Simulation summary

At the r2SCAN+rVV10 with HSE06 band edges level, a vertical HfSe₂/PtTe₂ heterostructure of monolayers (remark: unreliable, as it has next to no gap; this method failed a lab check: barrier for holes) shows a hole barrier from the lower sheet into the upper of 1.19 eV.